DFT results

amorphous In-Ga-Zn oxide (In:Ga:Zn = 3:2:1), O atom (bonded to 3 In and 1 Zn; 3.75 Å from the defect) at interstitial H (charge -1; as H on metal; nearest metals In at 1.8 Å, Zn at 2.1 Å, Ga at 2.7 Å, Zn at 3.1 Å and Ga at 3.5 Å) by r²SCAN (remark: not checked against measurements; a learned potential made the glass; usually not the lowest form at this charge; without the cell's charged background, about 0.2 eV higher per unit of positive charge; with the core hole its sign may differ) → initial-state O 1s binding-energy shift (relative to its element's mean in the defect-free film) -0.16 eV, initial-state O 1s binding-energy shift (relative to the same atom without the defect) -0.25 eV
InGaZnO4 quenched into the amorphous state at 3 K ps⁻¹, O atom (bonded to 2 In, 1 Ga and 1 Zn; 3.98 Å from the defect) at interstitial H (charge +1; as a hydroxyl; nearest metals Ga at 2.3 Å, Ga at 2.6 Å, In at 2.8 Å, Zn at 2.9 Å and In at 3.0 Å) by r²SCAN (remark: not checked against measurements; a learned potential made the glass; includes a lasting rearrangement of the glass; without the cell's charged background, about 0.2 eV higher per unit of positive charge; with the core hole its sign may differ) → initial-state O 1s binding-energy shift (relative to its element's mean in the defect-free film) -0.54 eV, initial-state O 1s binding-energy shift (relative to the same atom without the defect) -0.32 eV
amorphous GaZnO_x (Ga/Zn = 1/1), O atom (bonded to 2 Ga and 1 Zn; to 3 Ga and 1 Zn without the defect; 3.05 Å from the defect) at an O vacancy (charge 0; the missing O was bonded to 2 Ga and 1 Zn; nearest metals Ga at 1.2 Å, Ga at 1.7 Å, Zn at 2.7 Å, Ga at 3.1 Å and Zn at 3.3 Å) by r²SCAN (remark: not checked against measurements; a learned potential made the glass; with the core hole its sign may differ) → initial-state O 1s binding-energy shift (relative to its element's mean in the defect-free film) -0.08 eV, initial-state O 1s binding-energy shift (relative to the same atom without the defect) -0.41 eV
amorphous InGaO_x (In/Ga = 1/2), O atom (bonded to 4 In; 3.37 Å from the defect) at an O vacancy holding one H (charge -1; as H on metal; the missing O was bonded to 2 Ga; nearest metals Ga at 1.4 Å, Ga at 1.7 Å, Ga at 2.6 Å, In at 2.9 Å and In at 3.5 Å) by r²SCAN (remark: not checked against measurements; a learned potential made the glass; metals trap two of the electrons, and in HSE06 such forms are almost never as stable as charge +1; without the cell's charged background, about 0.2 eV higher per unit of positive charge; with the core hole its sign may differ) → initial-state O 1s binding-energy shift (relative to its element's mean in the defect-free film) -0.01 eV, initial-state O 1s binding-energy shift (relative to the same atom without the defect) -0.11 eV
In-Ga-Zn oxide (amorphous, 2:3:1 metal atomic ratio), O atom (bonded to 3 In and 1 Ga; to 2 In and 1 Ga without the defect; 2.76 Å from the defect) at interstitial H (charge -1; as a hydroxyl; nearest metals Ga at 2.5 Å, In at 2.7 Å, In at 2.8 Å, In at 3.0 Å and Ga at 3.0 Å) by r²SCAN (remark: not checked against measurements; a learned potential made the glass; it may ionize in a larger cell; metals trap two of the electrons, and in HSE06 such forms are almost never as stable as charge +1; without the cell's charged background, about 0.2 eV higher per unit of positive charge; with the core hole its sign may differ) → initial-state O 1s binding-energy shift (relative to its element's mean in the defect-free film) 0.25 eV, initial-state O 1s binding-energy shift (relative to the same atom without the defect) 0.36 eV
amorphous InGaO_x (In/Ga = 1/1), O atom (bonded to 2 In and 1 Ga; 3.85 Å from the defect) at an O vacancy (charge +2; the missing O was bonded to 2 In and 2 Ga; nearest metals Ga at 2.0 Å, Ga at 2.1 Å, In at 2.4 Å, In at 2.5 Å and Ga at 3.2 Å) by r²SCAN (remark: not checked against measurements; a learned potential made the glass; without the cell's charged background, about 0.2 eV higher per unit of positive charge; with the core hole its sign may differ) → initial-state O 1s binding-energy shift (relative to its element's mean in the defect-free film) -0.01 eV, initial-state O 1s binding-energy shift (relative to the same atom without the defect) 0.21 eV
amorphous InGaO_x (In/Ga = 1/5), O atom (bonded to 3 Ga; to 4 Ga without the defect; 2.99 Å from the defect) at an O vacancy holding one H (charge -1; as H on metal; the missing O was bonded to 1 In and 2 Ga; nearest metals Ga at 1.6 Å, Ga at 2.0 Å, In at 2.2 Å, Ga at 3.3 Å and Ga at 3.3 Å) by r²SCAN (remark: not checked against measurements; a learned potential made the glass; metals trap two of the electrons, and in HSE06 such forms are almost never as stable as charge +1; without the cell's charged background, about 0.2 eV higher per unit of positive charge; with the core hole its sign may differ) → initial-state O 1s binding-energy shift (relative to its element's mean in the defect-free film) 0.12 eV, initial-state O 1s binding-energy shift (relative to the same atom without the defect) -0.30 eV
amorphous InGaO_x (In/Ga = 2/1), O atom (bonded to 2 In and 1 Ga; 3.47 Å from the defect) at an O vacancy holding one H (charge +1; as H on metal; the missing O was bonded to 1 In and 2 Ga; nearest metals In at 1.6 Å, Ga at 1.9 Å, Ga at 3.2 Å, In at 3.2 Å and Ga at 3.3 Å) by r²SCAN (remark: not checked against measurements; a learned potential made the glass; includes a lasting rearrangement of the glass; without the cell's charged background, about 0.2 eV higher per unit of positive charge; with the core hole its sign may differ) → initial-state O 1s binding-energy shift (relative to its element's mean in the defect-free film) -0.02 eV, initial-state O 1s binding-energy shift (relative to the same atom without the defect) -0.20 eV